Simulation summary

- monoclinic Ti3AlC (space group C2/m), Sb_{Ti}, 1 in 21: vdW-DF-cx density of electronic states g(E) within roughly 0.4 eV on either side of the Fermi level 0.719 states/eV per atom
- monoclinic Sn3Ge2 (space group C2): DFT-PBEsol density of electronic states g(E) within roughly 0.4 eV on either side of the Fermi level 0.115 states/eV per atom
- CuAl2-type iron digermanide, Ru_{Fe}, 1 in 8: HISS density of electronic states g(E) within roughly 0.4 eV on either side of the Fermi level 0.200 states/eV per atom, spin polarization near the Fermi level 38.54 %, total magnetization of the cell 16.65 Bohr magnetons, largest on-site spin moment 3.031 Bohr magnetons
- Mn2ZnGa (space group P4/mmm), Sn substituting for Ga, 1 in 8: DFT-r2SCAN density of electronic states g(E) within roughly 0.4 eV on either side of the Fermi level 0.576 states/eV per atom, spin polarization near the Fermi level -35.07 %, total magnetization of the cell 55.45 Bohr magnetons, largest on-site spin moment 3.647 Bohr magnetons